AlInSi2O7 [C2] by vdW-DF-cx => E_mix (ref. In₂Si₂O₇ and Al₂Si₂O₇, both C2/m) -14.85 meV per atom